Computed values

At the r2SCAN on r2SCAN+rVV10 geometries level, a freestanding (110)-oriented tetragonal ZrO<sub>2</sub> (P42/nmc) thin film with a thickness of 4 cation layers (indices w.r.t. 3.6×3.6×5.2 Å cell, O swapped for 2 F on both sides, 2× per side per 26 Å²) (remark: not checked against measurements; the film left that phase as it relaxed, and what it became depends on the search; the bare film was held to its symmetry) shows a substitution energy per O replaced with 2 F, relative to the clean slab, with HF as reactant and H<sub>2</sub>O as by-product (negative if exothermic) of -3.068 eV. According to PBEsol on r2SCAN+rVV10 geometries, a free-standing (111) film of 5 cation layers cut from polar orthorhombic (Pca21) HfO2 (polar axis c, with 6 H2O taken up on each face per 45 Å² cell) (remark: the same calculation in r2SCAN+rVV10 missed its lab check; includes the effect of the field from its faces' net charge) has a mean H<sub>2</sub>O uptake energy per molecule, relative to the adsorbate-free film (negative if downhill) of -1.007 eV. According to r2SCAN+rVV10, an isolated slab with 6 metal-atom layers built from bulk ferroelectric Pca21 Hf<sub>0.5</sub>Zr<sub>0.5</sub>O<sub>2</sub> in the (001) orientation (c-axis polarization, alternating hafnium and zirconium planes, uptake of 4 H<sub>2</sub>O per face, negative face gaining 1 H⁺ from the positive face, both per 26 Å² cell) (remark: not checked against measurements; rough, as the bare film leaves this phase) has a ΔE per cell for H<sub>2</sub>O uptake by the bare film (ΔE < 0 is favorable) of -9.850 eV.